First-principles data

| compound | functional | HSE06 frequency of the strongest IR mode [1/cm] | IR intensity of the strongest mode (HSE06) [km/mol per formula unit] | volume-normalized sum of all IR mode intensities calculated with HSE06 [km/mol per Å³] | fraction of the total IR intensity in the strongest line (HSE06) [%] | ω_max(Γ) in HSE06 without LO-TO splitting [1/cm] |
|---|---|---|---|---|---|---|
| ilmenite-type zinc metatitanate | HSE | 287 | 1836 | 116.02 | 31 | 719 |